Computed values

LaY5Cl6 in Cm was studied in LDA, where its density of states within about 0.4 eV of the Fermi energy equals 1.033 states/eV per atom.
Ba6Sn2PbGe3 in C2, #5 was studied in LDA, where its density of states within about 0.4 eV of the Fermi energy equals 0.477 states/eV per atom.
Mg3ZrSc2Pd6 in Immm, #71 was studied in GGA-PBEsol, where its density of states within about 0.4 eV of the Fermi energy equals 0.600 states/eV per atom, its G_Hill equals 36.27 GPa, its VRH Young's modulus equals 98.78 GPa, its VRH Poisson's ratio equals 0.362, its polycrystalline longitudinal elastic wave velocity vl equals 4.758 km s⁻¹ and its polycrystalline transverse sound velocity equals 2.214 km s⁻¹.
Hf2ZrIn9 in Fmmm was studied in r²SCAN, where its density of states within about 0.4 eV of the Fermi energy equals 0.340 states/eV per atom, its highest phonon frequency at q = 0 for the cell used in the calculation equals 193.9 1/cm and its formation energy referenced to the I4/mmm phases of ZrIn3 and HfIn3 equals -0.306 meV per atom.
TiMo3S4Te4 in P3m1, #156 (+1% uniaxial strain along [11-20], other dimensions held) was studied in rVV10, where its density of states within about 0.4 eV of the Fermi energy equals 0.399 states/eV per atom, its strain energy per atom equals 0.788 meV per atom and its tension-positive uniaxial stress equals 1.137 GPa.
Within HSE, Ga4N3As in Cm, #8 is found to have a density of states within about 0.4 eV of the Fermi energy of 0.037 states/eV per atom.
HfTa2Nb3N6 in P-6m2, #187 was studied in HSE, where its density of states within about 0.4 eV of the Fermi energy equals 0.140 states/eV per atom.
V9Ti2Re in Cmmm, #65 (+3% biaxial strain in the (010) plane) was studied in HSE03, where its density of states within about 0.4 eV of the Fermi energy equals 1.179 states/eV per atom.
Within HSE, Hf2GeAs3 in P-4m2, #115 (remark: doubtful) is found to have a density of states within about 0.4 eV of the Fermi energy of 0.312 states/eV per atom.
Zr4FeNi in I422, #97 was studied in HISS, where its density of states within about 0.4 eV of the Fermi energy equals 0.624 states/eV per atom, its highest phonon frequency at q = 0 for the cell used in the calculation equals 224.3 1/cm and its formation energy referenced to the I4/mcm phases of Zr2Ni and Zr2Fe equals 0.762 meV per atom.
Within WC, Cu2ZnGeSe3Te in Cm, #8 is found to have a density of states within about 0.4 eV of the Fermi energy of 0.152 states/eV per atom.
Within OFR2, HfZr2N in C2, #5 is found to have a density of states within about 0.4 eV of the Fermi energy of 0.634 states/eV per atom.